Calculated properties

| Crystal | System | Functional | Remark | Result |
|---|---|---|---|---|
| amorphous Al2O3 with 7.2 OH/nm² | Mo(CO)6 adsorbed on a full inhibitor layer of ethanol (bound by EtOH + OH* → C2H5O* + H2O; 5.4 per nm²), 1.11 nm² supercell | transition-state theory on r²SCAN+rVV10 | not checked against measurements; one patch of a glass that a learned potential made; the slab has a lower form; with estimated vibrations | E_a(molecular desorption, 250 °C) in the Arrhenius rate law 0.47 eV; lg(A/s⁻¹) for desorption of the undissociated molecule, T = 250 °C 16.4; log10(k_des/s⁻¹) for molecular desorption at 150 °C 10.8; log10(k_des/s⁻¹) for molecular desorption at 250 °C 11.9; log10(k_des/s⁻¹) for molecular desorption at 350 °C 12.6 |
| a-Si3N4 with 4.3 NH2/nm² and 4.3 NH/nm² | tricarbonyl(2,3-dimethylbutadiene)ruthenium adsorbed, 1.16 nm² supercell | transition-state theory on r²SCAN+rVV10 | not checked against measurements; one patch of a glass that a learned potential made; the slab has a lower form | E_a(molecular desorption, 250 °C) in the Arrhenius rate law 0.67 eV; lg(A/s⁻¹) for desorption of the undissociated molecule, T = 250 °C 17.9; log10(k_des/s⁻¹) for molecular desorption at 150 °C 9.8; log10(k_des/s⁻¹) for molecular desorption at 250 °C 11.4; log10(k_des/s⁻¹) for molecular desorption at 350 °C 12.4; log10(k_des/s⁻¹) for molecular desorption at 450 °C 13.2 |
| clean (100)-oriented TiN surface | MoF6 adsorbed on a full inhibitor layer of ethanol (bound by EtOH → C2H5O* + ½ H2; 6.7 per nm²), less one molecule per cell,, 1.78 nm² supercell | transition-state theory on optB88-vdW//r²SCAN+rVV10 | not checked against measurements; with estimated vibrations | E_a(molecular desorption, 400 °C) in the Arrhenius rate law 3.67 eV; log10(k_des/s⁻¹) for molecular desorption at 250 °C -17.7; log10(k_des/s⁻¹) for molecular desorption at 400 °C -9.7; log10(k_des/s⁻¹) for molecular desorption at 550 °C -4.7 |
| amorphous SiO2 with 4.1 OH/nm² | Mo(CO)6 adsorbed on a full inhibitor layer of 2,2,6,6-tetramethyl-3,5-heptanedione (enol) (bound by Hthd + OH* → C11H19O2* + H2O; 1.4 per nm²), less one molecule per cell,, 1.45 nm² supercell | transition-state theory on rev-vdW-DF2//r²SCAN+rVV10 | not checked against measurements; one patch of a glass that a learned potential made; the slab has a lower form; with estimated vibrations | E_a(molecular desorption, 250 °C) in the Arrhenius rate law 0.58 eV; log10(k_des/s⁻¹) for molecular desorption at 150 °C 9.4; log10(k_des/s⁻¹) for molecular desorption at 250 °C 10.8; log10(k_des/s⁻¹) for molecular desorption at 350 °C 11.7 |